Computed values

1. CuEuOSe (P4/nmm, tetragonal), (100) facet, 3.9 Å thick: DFT (r2SCAN) net magnetization 1.58 μ_B/atom
2. Pd2YMg (P4/mmm, tetragonal), (110) facet, 7.1 Å thick: DFT (r2SCAN) ⟨d_NN⟩ 2.759 Å, film thickness t from the outermost nuclear positions 5.121 Å, shortest interatomic contact 2.655 Å
3. V5RhPt4 (P4/mmm): vdW-DF3-opt1 electronic density of states near the Fermi level (within about 0.2 eV) 0.815 states/eV per atom
4. YNi4In (F-43m), Fe substituting for Ni, 1 in 16: DFT (PBEsol) electronic density of states near the Fermi level (within about 0.4 eV) 0.812 states/eV per atom, spin polarization P close to the Fermi level -10.71 %, largest local magnetic moment (spin contribution) 2.341 μB
5. RbK2V3Cl18 (Imm2): DFT (r2SCAN) (remark: doubtful: it includes the strain energy of another functional's geometry) formation energy per atom -1.46 eV atom⁻¹
6. monoclinic H2CdO2, Ag_{Cd}, 1-in-6 replacement: DFT (PBEsol) substitution energy 2.69 eV
7. Nb4WMo5 (P4/mmm), neutral Nb-on-W antisite, 40-atom cell: DFT (r2SCAN) mean radial shift ⟨Δr⟩ of the defect's first neighbours (negative if inward) 0.016 Å, maximum host-atom displacement 0.016 Å
8. ZnCdMgS3 (Imm2, orthorhombic), (100) facet, 7.9 Å thick: DFT-LDA (remark: doubtful: it includes the strain energy of another functional's geometry) E_surf 0.67 J m⁻²
9. AlZn2NO2 (Cmc21, orthorhombic), Cu_{Zn}, 1-in-12 replacement: hybrid DFT (HSE06) calculated HOMO-LUMO gap 2.589 eV, net magnetic moment of the simulation cell (spin only) 1 μB, largest local magnetic moment (spin contribution) 0.694 μB
10. Ti3Pt (Pm-3n): OFR2 electronic density of states near the Fermi level (within about 0.4 eV) 1.231 states/eV per atom
11. SrYSe2F (P4/nmm): DFT (PBEsol) lattice constant a 4.053 Å, c-axis length 14.30 Å, density ρ 4.998 g cm⁻³, ⟨d_NN⟩ 2.603 Å, shortest interatomic contact 2.464 Å
12. CaHOF (Pmn21), (100) surface, 10.6 Å film: hybrid DFT (HSE06) IP 6.95 eV